Relaxed structures from a DFT study of C on Al's site in InAlP2 (P-4m2)

They can include metastable forms and reference structures, such as a clean host or a free molecule. Learned potentials proposed many of the starting structures, and made any amorphous part.

A periodic cell (Al11CIn12P24, atomic moments summing to 0.4 μB), relaxed in r2SCAN with forces of up to 0.26 eV/Å left:
48
Lattice="-4.0164 -8.0328 -5.6938 4.0164 -8.0328 5.6938 -8.0328 4.0164 5.6938" pbc="T T T"
In -3.964 -7.987 -5.601
P -3.714 -6.004 -3.92
Al -2.042 -9.966 -2.831
Al -5.933 -5.993 -2.764
C -2.036 -6.014 -2.833
P -2.038 -7.736 -1.766
P -2.04 -4.286 -1.757
P -1.979 -12.02 -1.497
P -6.044 -8.033 -1.539
P -6.07 -3.968 -1.491
In -3.977 -7.975 -0.063
In -0.081 -4.063 -0.052
In -4.011 -12.029 0.02
In -0.081 -7.972 -0.049
In -3.984 -4.042 -0.049
In 0.049 -12.054 0.097
In -8.109 -3.957 0.088
P -4 -9.985 1.53
P -4.103 -2.03 1.548
P -0.058 -2.04 1.55
P -0.02 -9.979 1.566
P -8.063 -6.01 1.569
P -4.035 -6.016 1.561
P -0.027 -6.021 1.59
P -8.387 -1.991 1.766
Al -6.018 -10.005 2.841
Al 2.008 -10.088 2.877
Al -2.022 -10.01 2.877
Al -6.048 -6.01 2.855
Al -2.046 -6.03 2.892
Al 2.003 -6.012 2.895
Al -6.16 -2.01 2.881
Al -2.072 -2.011 2.853
P -6.025 -12.018 4.143
P -6.048 0.01 4.149
P -6.035 -8.012 4.156
P -2.053 -8.035 4.223
P 2.032 -8.029 4.208
P -6.057 -4.014 4.161
P -2.028 -4.009 4.172
In 0 -8.021 5.73
In -4.041 -4.005 5.72
In -4.042 0.012 5.711
In -4.092 -8.05 5.793
P -4.004 -6.006 7.287
P 0.077 -6.002 7.279
P -4.032 -1.991 7.265
Al -1.97 -6.007 8.56

A periodic cell (Al11CIn12P24, charge +1), relaxed in HSE06:
48
Lattice="-4.0164 -8.0328 -5.6938 4.0164 -8.0328 5.6938 -8.0328 4.0164 5.6938" pbc="T T T"
P -3.679 -6.021 -3.941
Al -5.92 -6.004 -2.761
C -2.017 -6.022 -2.845
P -2.018 -7.689 -1.77
P -2.021 -4.356 -1.758
P -6.032 -8.054 -1.563
P -1.956 -11.998 -1.517
P -6.07 -3.969 -1.498
In -3.993 -7.955 -0.071
In -4.002 -4.088 -0.052
In -3.992 -12.043 -0.005
In -11.975 -3.996 0.049
In -8.116 -3.98 0.06
P -3.976 -9.988 1.48
P -0.024 -9.981 1.517
P -8.045 -6.025 1.535
P -4.097 -2.056 1.507
P -0.054 -2.063 1.489
P -4.023 -6.028 1.564
P -0.007 -6.031 1.602
P -8.394 -2.004 1.751
Al -5.994 -10.018 2.804
Al -10.067 -5.954 2.778
Al -6.041 -6.025 2.846
Al -2.066 -2.03 2.821
Al -2.016 -10.015 2.855
Al -2.034 -6.046 2.898
Al 2.028 -6.025 2.887
Al -6.138 -2.03 2.881
P -6.012 -12.034 4.107
P -6.03 -8.033 4.132
P -6.023 -0.003 4.126
P -2.043 -8.058 4.225
P 2.052 -8.086 4.18
P -6.033 -4.029 4.152
P -2.005 -4.014 4.153
In -8.067 -3.927 5.64
In -8.061 -0.099 5.631
In 0.022 -8.04 5.708
In -4.012 -4.009 5.698
In -4.022 -0.013 5.689
In -4.095 -8.054 5.759
In -7.964 -8.041 5.761
P -3.975 -6.021 7.246
P 0.12 -6.019 7.247
P -4.019 -2.005 7.247
Al -6.009 -6.096 8.476
Al -1.937 -6.023 8.525

A periodic cell (Al11CIn12P24, net moment 1 μB), relaxed in HSE06 with forces of up to 0.10 eV/Å left:
48
Lattice="-4.0164 -8.0328 -5.6938 4.0164 -8.0328 5.6938 -8.0328 4.0164 5.6938" pbc="T T T"
P -3.641 -6.123 -3.988
Al -5.877 -6.022 -2.773
P -2.008 -7.844 -1.844
P -2.06 -3.992 -1.631
P -1.94 -12.015 -1.472
P -6.043 -8.043 -1.544
P -6.003 -3.98 -1.528
In -3.974 -7.923 -0.097
In -0.057 -7.95 -0.068
In -4.002 -12.024 0.007
In -12.019 -4.019 0.01
In -8.061 -4.036 -0.025
In -0.144 -3.967 -0.037
In -3.948 -3.911 -0.011
P -3.985 -9.955 1.48
P -0.01 -9.96 1.536
P -8.046 -6.049 1.512
P -4.016 -5.968 1.519
P -0.036 -5.988 1.551
P -4.163 -1.968 1.607
P -0.037 -2.006 1.572
P -8.419 -2.135 1.693
C -10.043 -2.527 2.526
Al -6.012 -10.026 2.797
Al -10.044 -6.028 2.813
Al -6.031 -6.027 2.811
Al -2.077 -2.01 2.844
Al -2.014 -10.01 2.851
Al 1.995 -9.977 2.944
Al -2.043 -6.048 2.879
Al 1.991 -5.963 2.863
Al -6.205 -2.025 2.922
P -6.028 -12.049 4.095
P -6.032 -8.031 4.117
P -2.081 -8.053 4.241
P 2.002 -7.935 4.195
P -6.04 -4.044 4.153
P -2.012 -4.018 4.154
P -6.102 0.01 4.16
In -0.015 -8.009 5.732
In -4.019 -4.046 5.706
In -4.06 -0.031 5.668
In -4.142 -8.08 5.799
In -7.918 -8.046 5.804
P -4.037 -2.018 7.235
P -4.026 -6.031 7.284
P 0.119 -5.992 7.268
Al -1.962 -6.037 8.521

A periodic cell (Al11CIn12P24, charge -1), relaxed in HSE06:
48
Lattice="-4.0164 -8.0328 -5.6938 4.0164 -8.0328 5.6938 -8.0328 4.0164 5.6938" pbc="T T T"
Al -2.064 -10.119 -2.767
Al -5.855 -5.963 -2.731
P -2.009 -4.126 -1.897
P -2.049 -8.081 -1.675
P -5.992 -8.044 -1.554
P -2.011 -12.143 -1.531
P -6.083 -3.956 -1.421
In -0.141 -8.118 -0.08
In -3.923 -4.097 -0.093
In -0.106 -4.106 -0.108
In -3.918 -8.128 -0.046
In -8.022 -8.006 -0.021
In -11.92 -3.95 0.164
In -8.161 -3.928 0.152
P -4.004 -6.078 1.502
P -0.006 -6.089 1.499
P -4.122 -2.07 1.505
P -0.053 -2.09 1.498
P -4.014 -10.069 1.587
P 0.024 -10.032 1.575
P -8.085 -6.031 1.566
P 0.391 -13.89 1.728
P -8.441 -1.83 1.698
C -10.049 -1.285 2.425
Al 1.998 -6.08 2.843
Al -6.028 -6.005 2.798
Al -2 -6.033 2.817
Al -2.067 -2.009 2.801
Al -6.035 -10.027 2.851
Al -1.985 -10.039 2.877
Al -6.206 -1.993 2.86
P -6.023 -12.041 4.149
P -6.026 -7.999 4.113
P -6.082 -4.013 4.129
P -1.999 -4.012 4.122
P -6.036 0.014 4.136
P -1.981 -8.018 4.159
P 2.107 -8.022 4.238
In -4.031 -3.989 5.641
In -8.013 -8.035 5.71
In -4.025 -8.025 5.688
In 0.037 -8.041 5.714
In 0.006 -4.035 5.711
P -3.964 -5.983 7.205
P -4.024 -1.997 7.218
P 0.142 -6.033 7.286
Al -5.968 -5.979 8.518
Al -1.948 -6.012 8.526

A periodic cell (Al11CIn12P24, charge -2, net moment 1 μB), relaxed in HSE06:
48
Lattice="-4.0164 -8.0328 -5.6938 4.0164 -8.0328 5.6938 -8.0328 4.0164 5.6938" pbc="T T T"
Al -6.117 -5.976 -2.97
P -1.872 -4.565 -1.813
P -1.798 -7.755 -1.718
P -2.057 -11.922 -1.619
P -6.04 -7.989 -1.621
P -6.102 -3.994 -1.561
In -3.928 -7.868 -0.192
In -3.882 -3.999 -0.249
In -0.117 -4.025 -0.055
In -0.125 -12.114 0.023
In -0.002 -8.077 0.049
In -8.011 -8.04 -0.018
In -8.1 -3.945 0.045
P -4.024 -9.92 1.432
P -8.011 -6.022 1.514
P -4.026 -5.95 1.481
P -4.003 -2.036 1.477
P -0.011 -1.966 1.48
P -0.073 -14.029 1.6
P -0.041 -10.098 1.58
P -0.034 -6.02 1.562
P -8.11 -2.096 1.858
Al -6.022 -10.006 2.822
Al -2.069 -10.025 2.835
Al -6.006 -6.025 2.839
Al -10.04 -5.877 2.766
Al -2.012 -1.985 2.794
Al -2.06 -6.046 2.852
Al 1.961 -5.988 2.87
Al -5.962 -2.03 2.882
Al 1.917 -10.278 2.976
C -9.278 -2.172 3.236
P 1.937 -8.066 4.066
P -2.048 -4.002 4.122
P -6.097 -12.012 4.156
P -2.136 -8.054 4.212
P -6.089 -8.029 4.17
P -6.009 -4.04 4.181
P -6.032 -0.007 4.172
In -0.03 -8.021 5.659
In 3.872 -7.911 5.702
In -4.02 -4.056 5.743
In -0.025 -3.968 5.657
In -4.158 -8.134 5.851
P -0.137 -5.99 7.198
P -4.043 -2.003 7.25
P -4.111 -6.05 7.311
Al -2.085 -6.018 8.569

A periodic cell (Al11CIn12P24, charge -3), relaxed in HSE06:
48
Lattice="-4.0164 -8.0328 -5.6938 4.0164 -8.0328 5.6938 -8.0328 4.0164 5.6938" pbc="T T T"
Al -6.11 -5.943 -2.956
P -1.912 -4.855 -1.97
P -1.751 -7.884 -1.743
P -2.062 -11.956 -1.606
P -6.021 -7.956 -1.599
P -6.065 -3.973 -1.575
In -3.722 -3.698 -0.38
In -3.892 -7.753 -0.2
In -0.282 -4.03 -0.141
In -0.114 -12.088 0.027
In -4.053 -11.95 -0.016
In -8.049 -4.015 -0.013
In 0.017 -8.091 0.072
P -4.038 -9.849 1.425
P -3.993 -5.804 1.43
P -7.991 -6.053 1.513
P -0.056 -6.006 1.548
P -0.018 -1.995 1.472
P -0.087 -14.03 1.578
P -0.047 -10.095 1.606
P -4.014 -1.944 1.573
P -8.024 -2.196 1.785
Al -10.04 -5.954 2.739
Al -6.025 -9.986 2.828
Al -2.091 -10.009 2.831
Al -5.953 -6.002 2.814
Al -2.077 -6.022 2.847
Al -2 -1.951 2.82
Al 1.937 -6.003 2.862
Al -5.95 -2.006 2.922
C -9.216 -2.362 3.116
Al 1.811 -10.41 3.174
P 1.912 -8.048 4.078
P -6.092 -12.003 4.156
P -6.068 -8.005 4.176
P -2.144 -8.033 4.224
P -5.992 -4.038 4.198
P -2.062 -3.985 4.151
P -6.08 0.006 4.208
In -0.037 -7.973 5.695
In 3.863 -7.927 5.698
In -4.005 -0.024 5.661
In -4.027 -4.108 5.797
In -4.151 -8.14 5.891
P -0.147 -5.935 7.226
P -4.048 -2.01 7.253
P -4.183 -6.085 7.402
Al -2.113 -6.021 8.58

A periodic cell (Al11CIn12P24, charge +1), relaxed in DD-RSH-CAM:
48
Lattice="-4.0164 -8.0328 -5.6938 4.0164 -8.0328 5.6938 -8.0328 4.0164 5.6938" pbc="T T T"
P -3.677 -6.021 -3.938
Al -5.916 -6.004 -2.76
C -2.017 -6.023 -2.845
P -2.018 -7.685 -1.773
P -2.021 -4.36 -1.761
P -6.032 -8.055 -1.569
P -1.957 -11.995 -1.524
P -6.069 -3.969 -1.504
In -3.992 -7.955 -0.071
In -4.001 -4.088 -0.052
In -3.991 -12.043 -0.005
In -11.975 -3.995 0.047
In -8.116 -3.978 0.059
P -3.976 -9.989 1.486
P -0.024 -9.982 1.523
P -8.045 -6.024 1.54
P -4.101 -2.056 1.513
P -0.056 -2.062 1.495
P -4.024 -6.029 1.57
P -0.006 -6.031 1.609
P -8.397 -2.003 1.754
Al -5.994 -10.017 2.804
Al -6.041 -6.025 2.846
Al -10.067 -5.949 2.778
Al -2.068 -2.03 2.82
Al -2.016 -10.015 2.856
Al -2.035 -6.046 2.898
Al 2.028 -6.025 2.889
Al -6.142 -2.03 2.88
P -6.012 -12.034 4.1
P -6.03 -8.032 4.126
P -6.034 -4.029 4.146
P -2.005 -4.014 4.147
P -6.023 -0.003 4.12
P -2.042 -8.058 4.219
P 2.052 -8.088 4.173
In -8.068 -3.927 5.641
In -8.061 -0.099 5.632
In 0.023 -8.04 5.708
In -4.012 -4.009 5.698
In -4.022 -0.013 5.689
In -4.095 -8.055 5.759
In -7.965 -8.043 5.76
P -3.974 -6.022 7.252
P 0.124 -6.019 7.253
P -4.019 -2.006 7.254
Al -6.009 -6.101 8.477
Al -1.935 -6.024 8.525

A periodic cell (Al11CIn12P24, net moment 1 μB), relaxed in DD-RSH-CAM:
48
Lattice="-4.0164 -8.0328 -5.6938 4.0164 -8.0328 5.6938 -8.0328 4.0164 5.6938" pbc="T T T"
P -3.639 -6.123 -3.983
Al -5.873 -6.023 -2.771
P -2.008 -7.847 -1.848
P -2.061 -3.996 -1.647
P -1.938 -12.014 -1.475
P -6.043 -8.044 -1.55
P -6.001 -3.979 -1.534
In -3.974 -7.922 -0.098
In -0.056 -7.949 -0.067
In -4.002 -12.024 0.007
In -12.019 -4.019 0.011
In -8.06 -4.034 -0.025
In -0.149 -3.966 -0.039
In -3.944 -3.909 -0.013
P -3.985 -9.955 1.484
P -0.01 -9.959 1.542
P -8.046 -6.049 1.516
P -4.016 -5.966 1.523
P -0.037 -5.986 1.556
P -4.168 -1.969 1.614
P -0.038 -2.007 1.578
P -8.423 -2.134 1.699
C -10.043 -2.529 2.53
Al -6.012 -10.026 2.797
Al -10.044 -6.029 2.813
Al -6.032 -6.027 2.81
Al -2.079 -2.01 2.843
Al -2.014 -10.009 2.851
Al 1.996 -9.975 2.946
Al -2.044 -6.049 2.879
Al 1.991 -5.96 2.864
Al -6.209 -2.026 2.924
P -6.028 -12.048 4.088
P -6.032 -8.031 4.11
P -6.039 -4.046 4.148
P -2.012 -4.018 4.147
P -2.082 -8.054 4.237
P 2.003 -7.932 4.189
P -6.105 0.01 4.155
In -0.015 -8.009 5.732
In -4.018 -4.047 5.707
In -4.061 -0.032 5.667
In -4.144 -8.08 5.8
In -7.916 -8.046 5.806
P -4.037 -2.019 7.241
P -4.025 -6.032 7.291
P 0.123 -5.993 7.275
Al -1.96 -6.037 8.521

A periodic cell (Al11CIn12P24, charge -1), relaxed in DD-RSH-CAM:
48
Lattice="-4.0164 -8.0328 -5.6938 4.0164 -8.0328 5.6938 -8.0328 4.0164 5.6938" pbc="T T T"
Al -2.065 -10.119 -2.764
Al -5.851 -5.962 -2.728
P -2.009 -4.125 -1.904
P -2.05 -8.072 -1.692
P -5.99 -8.045 -1.561
P -2.011 -12.144 -1.535
P -6.081 -3.955 -1.423
In -0.145 -8.118 -0.083
In -3.918 -4.097 -0.091
In -0.11 -4.107 -0.107
In -3.914 -8.128 -0.049
In -8.021 -8.006 -0.022
In -11.918 -3.951 0.165
In -8.162 -3.929 0.152
P -4.005 -6.08 1.507
P -0.005 -6.092 1.504
P -4.127 -2.071 1.511
P -0.053 -2.092 1.504
P -4.013 -10.068 1.593
P 0.024 -10.03 1.581
P -8.087 -6.032 1.572
P 0.392 -13.891 1.732
P -8.445 -1.832 1.704
C -10.05 -1.282 2.424
Al 1.998 -6.082 2.845
Al -6.029 -6.005 2.797
Al -2 -6.033 2.816
Al -2.069 -2.009 2.8
Al -6.035 -10.027 2.851
Al -1.985 -10.039 2.878
Al -6.211 -1.992 2.861
P -6.022 -12.042 4.142
P -6.027 -7.999 4.107
P -6.084 -4.013 4.124
P -1.999 -4.012 4.115
P -6.038 0.015 4.132
P -1.982 -8.018 4.154
P 2.109 -8.023 4.235
In -4.031 -3.988 5.639
In -8.011 -8.033 5.71
In -4.027 -8.025 5.688
In 0.037 -8.041 5.714
In 0.005 -4.035 5.712
P -3.963 -5.982 7.21
P -4.025 -1.997 7.224
P 0.145 -6.033 7.292
Al -5.966 -5.977 8.517
Al -1.947 -6.013 8.526

A periodic cell (Al11CIn12P24, charge -2, net moment 1 μB), relaxed in DD-RSH-CAM:
48
Lattice="-4.0164 -8.0328 -5.6938 4.0164 -8.0328 5.6938 -8.0328 4.0164 5.6938" pbc="T T T"
Al -6.115 -5.975 -2.971
P -1.873 -4.563 -1.816
P -1.801 -7.75 -1.726
P -2.056 -11.922 -1.626
P -6.04 -7.989 -1.629
P -6.102 -3.993 -1.567
In -3.928 -7.871 -0.195
In -3.883 -4.004 -0.248
In -0.116 -4.024 -0.054
In -0.126 -12.117 0.025
In -0.004 -8.075 0.048
In -8.009 -8.04 -0.017
In -8.1 -3.941 0.045
P -4.025 -9.92 1.437
P -8.013 -6.02 1.52
P -4.027 -5.953 1.486
P -4.002 -2.038 1.478
P -0.009 -1.965 1.485
P -0.064 -14.031 1.615
P -0.042 -10.099 1.583
P -0.034 -6.018 1.567
P -8.111 -2.093 1.865
Al -6.022 -10.006 2.823
Al -2.069 -10.024 2.834
Al -6.007 -6.025 2.839
Al -10.04 -5.875 2.77
Al -2.011 -1.985 2.792
Al -2.06 -6.046 2.852
Al 1.961 -5.99 2.872
Al -5.96 -2.03 2.881
Al 1.917 -10.279 2.973
C -9.277 -2.167 3.239
P 1.937 -8.07 4.059
P -2.047 -4.002 4.115
P -6.099 -12.012 4.151
P -2.136 -8.054 4.207
P -6.092 -8.028 4.165
P -6.009 -4.04 4.175
P -6.031 -0.008 4.167
In -0.03 -8.019 5.658
In 3.871 -7.909 5.703
In -4.018 -4.057 5.743
In -0.023 -3.968 5.656
In -4.159 -8.137 5.849
P -0.138 -5.989 7.205
P -4.11 -6.052 7.315
P -4.044 -2.004 7.256
Al -2.086 -6.018 8.57

A periodic cell (Al11CIn12P24, charge -3), relaxed in DD-RSH-CAM:
48
Lattice="-4.0164 -8.0328 -5.6938 4.0164 -8.0328 5.6938 -8.0328 4.0164 5.6938" pbc="T T T"
Al -6.109 -5.943 -2.957
P -1.918 -4.855 -1.977
P -1.753 -7.883 -1.75
P -2.06 -11.955 -1.611
P -6.023 -7.956 -1.606
P -6.061 -3.972 -1.579
In -3.72 -3.712 -0.371
In -3.892 -7.753 -0.204
In -0.287 -4.027 -0.143
In -0.114 -12.089 0.03
In -4.053 -11.949 -0.017
In -8.048 -4.013 -0.014
In 0.016 -8.089 0.071
P -4.038 -9.847 1.429
P -3.995 -5.806 1.435
P -7.991 -6.053 1.518
P -0.015 -1.995 1.476
P -0.078 -14.03 1.592
P -0.045 -10.094 1.612
P -0.057 -6.002 1.551
P -4.013 -1.948 1.572
P -8.026 -2.198 1.794
Al -10.038 -5.953 2.74
Al -6.025 -9.984 2.827
Al -2.09 -10.008 2.83
Al -5.955 -6.002 2.814
Al -2.077 -6.022 2.847
Al -1.998 -1.952 2.818
Al 1.936 -6.001 2.862
Al -5.949 -2.006 2.922
C -9.22 -2.36 3.118
Al 1.815 -10.409 3.174
P -6.092 -12.002 4.15
P 1.914 -8.048 4.07
P -2.062 -3.984 4.144
P -6.068 -8.005 4.171
P -2.146 -8.032 4.219
P -5.992 -4.038 4.193
P -6.082 0.006 4.203
In -0.036 -7.972 5.693
In 3.863 -7.925 5.699
In -4.006 -0.025 5.661
In -4.026 -4.109 5.797
In -4.153 -8.143 5.892
P -0.147 -5.934 7.232
P -4.049 -2.011 7.258
P -4.184 -6.086 7.408
Al -2.114 -6.021 8.58

A periodic cell (Al11CIn12P24, atomic moments summing to 0.5 μB), relaxed in r2SCAN:
48
Lattice="-4.0164 -8.0328 -5.6938 4.0164 -8.0328 5.6938 -8.0328 4.0164 5.6938" pbc="T T T"
P -3.665 -5.908 -3.962
Al -2.054 -10.123 -2.772
Al -5.906 -5.989 -2.732
P -2.015 -4.189 -1.828
P -6 -8.059 -1.556
P -2.048 -8.088 -1.646
P -2.009 -12.153 -1.514
P -6.1 -3.976 -1.453
In -0.123 -8.104 -0.059
In -3.989 -4.113 -0.07
In -3.942 -8.123 -0.037
In -8.021 -8.014 -0.012
In -11.943 -3.993 0.125
In -8.175 -3.962 0.12
P -4.014 -6.087 1.519
P -0.018 -6.086 1.527
P -4.114 -2.075 1.524
P -0.056 -2.092 1.524
P -4.026 -10.074 1.58
P 0.002 -10.038 1.596
P -8.083 -6.036 1.572
P -8.429 -1.873 1.7
C -10.056 -1.468 2.534
Al -6.042 -10.034 2.839
Al -6.034 -6.009 2.806
Al -2.021 -6.045 2.84
Al -2.068 -2.033 2.828
Al -2.021 -10.045 2.877
Al 1.996 -6.092 2.854
Al -6.176 -2.007 2.875
P -6.035 -12.048 4.127
P -6.044 -8.008 4.108
P -6.083 -4.022 4.132
P -2.011 -4.034 4.134
P -6.024 0.004 4.125
P 2.07 -8.063 4.228
P -2.014 -8.041 4.175
In -8.078 -0.094 5.614
In -8.012 -8.019 5.716
In -4.058 -7.998 5.688
In 0.01 -8.05 5.72
In -4.037 -3.983 5.652
In -0.008 -4.043 5.717
P -3.982 -5.983 7.22
P -4.035 -1.997 7.231
P 0.113 -6.042 7.285
Al -5.985 -6.016 8.517
Al -1.963 -6.024 8.526
